Calculated properties

HSE06 hybrid DFT predicts that NaYO₂ (sodium yttrium oxide) [P6₃/mmc] has a calculated E_g of 5.51 eV.
r2SCAN meta-GGA predicts that RhIrP [Pnma] has a calculated E_g of 0.00 eV.
HSE06 hybrid DFT predicts that ScTaO₃F₂ [Pba2] has a calculated E_g of 4.26 eV.
DD-r²SCANH with spin-orbit coupling gives LiNbO3-type ZnTiO3 [R3c] a calculated E_g of 4.95 eV. When ZnTiO3 (R-3) is measured, the band gap is 3.06 eV.